the gas-phase reaction SiEt2 → SiEt + Et; a collision-limit estimate on ωB97M-V//PBE0-D3(BJ) (remark: not checked against measurements); common logarithm of an upper bound on the high-pressure-limit rate constant in s⁻¹ at 200 °C -13.3; common logarithm of an upper bound on the high-pressure-limit rate constant in s⁻¹ at 300 °C -7.6; common logarithm of an upper bound on the high-pressure-limit rate constant in s⁻¹ at 400 °C -3.5
gas-phase reaction MnBr2 → MnBr + Br; a collision-limit estimate on r2SCAN-D4//PBE0-D3(BJ) (remark: not checked against measurements); common logarithm of an upper bound on the high-pressure-limit rate constant in s⁻¹ at 200 °C -25.5; common logarithm of an upper bound on the high-pressure-limit rate constant in s⁻¹ at 300 °C -18.1; common logarithm of an upper bound on the high-pressure-limit rate constant in s⁻¹ at 400 °C -12.9
the gas-phase reaction ZnHMe → ZnMe + H; a collision-limit estimate on ωB97M-V//PBE0-D3(BJ) (remark: not checked against measurements); common logarithm of an upper bound on the high-pressure-limit rate constant in s⁻¹ at 200 °C -20.3; common logarithm of an upper bound on the high-pressure-limit rate constant in s⁻¹ at 300 °C -13.9; common logarithm of an upper bound on the high-pressure-limit rate constant in s⁻¹ at 400 °C -9.3
gas-phase reaction Ag(iPr-amd) → Ag + iPr-amd, iPr-amd: N,N'-diisopropylacetamidinato; a collision-limit estimate on r2SCAN-D4//PBE0-D3(BJ) (remark: not checked against measurements); common logarithm of an upper bound on the high-pressure-limit rate constant in s⁻¹ at 200 °C -3.8; common logarithm of an upper bound on the high-pressure-limit rate constant in s⁻¹ at 300 °C -0.2; common logarithm of an upper bound on the high-pressure-limit rate constant in s⁻¹ at 400 °C 2.4